When the gas-phase dissociative electron attachment e⁻ + Sn(iPr)(NMe2) → Sn(iPr)⁻ + NMe2 is calculated with CCSD(T)//ωB97X-D3(BJ) (remark: not checked against measurements), the thermochemical reaction threshold ΔE(0 K) is 1.78 eV.
When the gas-phase dissociative electron attachment e⁻ + LaCp2Br → LaCpBr⁻ + Cp is calculated with r²SCAN-D4//ωB97X-D3(BJ) (remark: not checked against measurements), the thermochemical reaction threshold ΔE(0 K) is 3.31 eV.